DFT results

reaction HI* → H* + I* on Rh(111) precovered with 2.5 Me-amd per nm², 1.57 nm² cell, Me-amd: N,N'-dimethylacetamidinate by harmonic transition-state theory on r2SCAN+rVV10//rev-vdW-DF2 (remark: the same calculation in rev-vdW-DF2 missed its lab check on clean surfaces' barriers; the saddle is mainly another motion than the bond's breaking; the slab's lower magnetic state isn't used) → base-10 logarithm of the forward reaction rate constant in s⁻¹ at 200 °C 12.4, base-10 logarithm of the forward reaction rate constant in s⁻¹ at 300 °C 12.4, base-10 logarithm of the forward reaction rate constant in s⁻¹ at 400 °C 12.5, log10(k_rev/s⁻¹) at 300 °C, per site at unit coverages -6.7
Ga7AlAs8 (F-43m), Ba_Ga, an ordered alloy, on the 24g site with 4 As neighbours at a mean 2.46 Å by r2SCAN → barium Bader net charge at a total defect charge of +1 1.28 e, barium Bader net charge at a total defect charge of 0 1.28 e, barium Bader net charge at a total defect charge of -1 1.28 e
adsorbed SOCl2 on a bare monoclinic HfO2 (-111) surface, coverage 0.76 per nm², intact by r2SCAN+rVV10 (remark: partly dissociated, with a bond stretched by over 18%; at best metastable, as a reacted form is lower in r2SCAN+rVV10) → total Bader charge summed over the adsorbate atoms, net of nuclear charge -0.12 e, VL shift upon adsorption 0.24 eV
aqueous cleavage of the Si-C bond of Si(OH)2F-CH2SiH3 (a cluster model of SiC or SiCO) by water (helped by NH3), 3 further explicit waters, etchant at 1 mol/L, associative path by ωB97M-V/C-PCM//B3LYP-D4 (remark: this method missed its lab check) → complexation free energy at 25 °C (reactant complex minus separated reactants) 20.1 kJ/mol, free energy of TS1 (Si–O formation with H transfer) relative to the isolated reactants at 25 °C 55.4 kJ/mol, ΔG of the adduct intermediate with respect to the separate reactants at 25 °C 34.5 kJ/mol, G_rel(TS2) at 25 °C (Si–C bond rupture and H transfer, separated reactants = 0) 130.1 kJ/mol, ΔG(separated reactants → product complex) at 25 °C -62.1 kJ/mol
HfZrO4 (P21), Ce on Hf's site, an ordered alloy by r2SCAN (remark: this charge state isn't settled) → μ_Ce in the PAW sphere at defect charge state q = -1 0.92 μ_B, μ_Ce in the PAW sphere at defect charge state q = -3 0.92 μ_B
an α-In2Se3-type monolayer of AlGaSe3 (Se-Al-Se-Ga-Se from the bottom), relaxed from a polar start, fourfold metal below and sixfold above by r2SCAN (remark: not checked against measurements; another form is lower than the polar one) → lattice constant 3.787 Å, separation of the two outermost atomic planes 6.25 Å, middle anion height relative to the mean metal height, up positive 0.335 Å, P_2D (out of plane, positive upward) -12.43 pC/m, step in the planar-averaged electrostatic potential, upper vacuum minus lower -1.404 V
amorphous oxide of In and Ga in the atomic ratio 1:5, O atom (neighbours Ga at 1.84 Å (which has 4 O), Ga at 1.85 Å (4 O), In at 2.19 Å (6 O)), defect-free, quenched sample 8, 1 eV broadening, energy scale calibrated to ZnO's measured peak by r2SCAN with a full core hole (remark: such values missed their lab check; a learned potential made the glass) → oxygen K-edge XAS onset (0.25 Mb cross-section threshold) 532.70 eV, O K-edge XAS intensity-weighted average energy (IWAE, 528–548 eV) 538.66 eV, O K-edge XANES peak energy (peak 1 of 2) 534.3 eV, O K-edge absorption peak energy (2nd of 2 peaks) 538.2 eV
monoclinic ZrO2 (P21/c), Ti on Zr's site, net spin 1 μB at charge -1 and 2 μB at charge -2 by HSE06 (remark: such values missed their lab check) → reorganization energy in charge state -1, from the optimized geometry of charge state -2 0.87 eV, Huang–Rhys S of the final charge state -1 after a vertical transition at the geometry of charge state -2 14, accepting-mode phonon energy ħΩ for charge state -1, along the -1/-2 configuration coordinate 55 meV, accepting-mode phonon energy ħΩ for charge state -2, along the -1/-2 configuration coordinate 49 meV
interstitial carbon close to the interface of SiO2 with the (1-100) face of 4H-SiC, 1.0 Å into the amorphous SiO2 from interface 2, bonded to 1 C + 1 O at charge +2, bonded to 1 C + 1 O + 1 Si at charge -2 by HISS (remark: one site in one model; one charge is only metastable; includes a wider rearrangement of the stack; the defect moves or rebonds away from this site; not converged with the cell's size; the same calculation in HSE06 missed its lab check) → Fermi level above the 4H-SiC VBM at which charge states 0 and -1 have equal formation energy 4.40 eV
SiCl4 surface species on the mixed Ni–Si termination of NiSi(111) with cyclopentadienyl (Cp) preadsorbed at an areal density of 1.9 nm⁻², 1.54 nm² cell by rev-vdW-DF2 → max. Cl-Si bond length (adsorbate) 2.04 Å
amorphous 2:3:1 indium-gallium-zinc oxide, O atom (bonded to 1 In, 2 Ga and 1 Zn; 3.07 Å from the defect) at an O vacancy holding two H (charge +2; as one H on metal and a hydroxyl; the missing O was bonded to 1 In and 2 Ga; nearest metals Ga at 1.9 Å, In at 1.9 Å, Ga at 3.1 Å, Ga at 3.2 Å and Ga at 3.6 Å) by LAK on r2SCAN geometries (remark: such values missed their lab check; a learned potential made the glass; includes a lasting rearrangement of the glass) → ¹⁷O quadrupolar coupling constant C_Q 3.49 MHz
hydroxylated wurtzite ZnO(0001), with 5.6 bridging OH per nm², band of the O-H stretch of OH bonded to Zn (one mode per cell) at the reacting site after the step O-H* + HfCl4 → O-HfCl3* + HCl, 1.1 nm² cell by r2SCAN+rVV10 (remark: the slab has an unscreened polarization field; the product may have lower forms) → d_avg of the bonds involved in the stretching mode 0.961 Å, k∥ (Cartesian, interatomic, along the bond) 50.1 eV/Å²
amorphous In-Ga-Zn oxide (In:Ga:Zn = 3:1:1), O atom (bonded to 2 In and 2 Zn at 2.02 to 2.10 Å), defect-free, quenched sample 5 by HSE06 on r2SCAN geometries (remark: such values missed their lab check; a learned potential made the glass) → ¹⁷O quadrupolar coupling constant C_Q 2.36 MHz
extra Co atom in porous organosilicate glass (SiCOH) with two methyl groups to three Si, charge +1, mean over cells by PBEsol on r2SCAN geometries (remark: not checked against measurements; the glass is a bond-switching model; a saddle is unconfirmed; a lower path may be missing) → ΔE‡ for 10 Å migration from the lowest-energy site 0.71 eV
protolysis reaction ScBr3(g) + (CH3)2NNH2(g) → Sc(CH3N(CH3)NH)Br2(g) + HBr(g) by ωB97M-V//ωB97X-D3(BJ) (remark: this method missed its lab check on transition metals' reaction enthalpies) → heat of reaction ΔH at 298 K 5.6 kJ/mol, ΔG_rxn (100 °C, 1 bar) 13.9 kJ/mol, ΔG_rxn (200 °C, 1 bar) 16.1 kJ/mol, ΔG_rxn (300 °C, 1 bar) 18.0 kJ/mol, ΔG_rxn (400 °C, 1 bar) 19.8 kJ/mol
FeAl (Pm-3m), in shear on (110) along [001], other stresses relaxed by r2SCAN (remark: a lower, probably false magnetic state was set aside; run without spin, though a magnetic state lies lower at the highest stress; past the first instability in r2SCAN) → change in volume when sheared to 17.5% strain 2.1 %, change in volume when sheared to 21% strain 2.9 %, change in volume when sheared to 24.5% strain 3.8 %, change in volume when sheared to 28% strain 4.7 %, change in volume when sheared to 31.5% strain 5.7 %, change in volume when sheared to 35% strain 6.6 %
α-quartz SiO2 (P3221), S on O's site next to interstitial H, net spin 0 μB at charge +1 and 1 μB at charge 0, in a metastable form at charge 0 by DD-r2SCAN (remark: one charge is never the lowest (negative U)) → (+/0) donor level above the valence band 7.44 eV, (+/0) donor level below the conduction band 3.14 eV
HBr adsorbed on the clean Re(0001) surface, coverage 0.95 per nm², intact by RPBE (remark: at best metastable, as a reacted form is lower in r2SCAN+rVV10) → shortest bond length between an Br atom of the adsorbate and an Re atom of the surface 3.00 Å
the reaction 1/3 ScSi(s) + SiH3Cl(g) → 1/3 ScCl3(s) + 4/3 Si(s) + 3/2 H2(g) by RPBE//rev-vdW-DF2 (remark: not checked against measurements) → reaction energy (electronic) -0.63 eV, reaction Gibbs energy at 200 °C with all gaseous species at partial pressures of 1 bar -0.74 eV, reaction Gibbs energy at 300 °C with all gaseous species at partial pressures of 1 bar -0.75 eV, reaction Gibbs energy at 400 °C with all gaseous species at partial pressures of 1 bar -0.77 eV
4H-SiC, W_C, 4H polytype, hexagonal (h) C site, charge +3, 1 unpaired electron, W relaxed off the site, like an interstitial beside a vacancy, no free-carrier scattering, averaged over directions by r2SCAN + T-matrix and Boltzmann transport (remark: this method missed its lab check on dopants that give free carriers; the defect's scattering is probably a little low; leaves out scattering by the defect's spin or reorientation) → lattice heat conductivity for 1 × 10¹⁷ defects per cubic centimetre at 300 K 420 W/mK, lattice thermal conductivity at 300 K for a defect concentration of 1 × 10¹⁸ cm⁻³ 370 W/mK, κL at 300 K with 1 × 10¹⁹ defects/cm³ 230 W/mK, κph (T = 300 K, N_def = 1 × 10²⁰ cm⁻³) 85.7 W/mK
bare β-Si3N4(0001), C atom (bonded to 2 H, N and C; C-N 1.50 Å, C-C 1.52 Å) of intact adsorbed Zr(NEtMe)4, coverage 0.67 per nm² by r2SCAN+rVV10 (remark: the surface is metastable, as it has a lower form; partly dissociated, with a bond stretched by over 18%) → shortest C-H bond distance 1.08 Å, largest bonded C–H distance 1.09 Å, height along the surface normal, measured from the adsorbate-free slab's topmost heavy atom 1.8 Å
bare WC(0001), ending in W, ordered monolayer of the amine C12H27N (R-NH2 → RNH2*, R = dodecyl), 3.9 molecules per nm², 2 per cell by rev-vdW-DF2 (remark: this kind of calculation missed its lab check; such changes were mostly too negative) → work function difference (coated minus uncoated) -2.59 eV
(2×1)-reconstructed Ge(100) surface with each dimer atom capped by a single H, etch step (*Ge)2(*GeH)Ge(OCH3) + H2O(g) → (*Ge)2Ge(OCH3)(OH) + *GeH2 (H2O breaking the Ge-Ge dimer bond), 1.28 nm² cell by r2SCAN+rVV10 (remark: not checked against measurements) → energy change on adsorption of the intact reactant (negative if bound) -0.44 eV, E(product) − E(separated reactants) -0.17 eV
dissociation of adsorbed Co(CH2CHCH2)(CO)3 into adsorbed Co(CH2CHCH)(CO)3 and H on the Co-covered, Si-terminated CoSi2(111) surface (6.1 Co nm⁻²), 1.49 nm² cell by rev-vdW-DF2 (remark: this method missed its lab check on clean surfaces' barriers; further bonds break past the saddle) → ETS relative to the gas-phase reactant -1.49 eV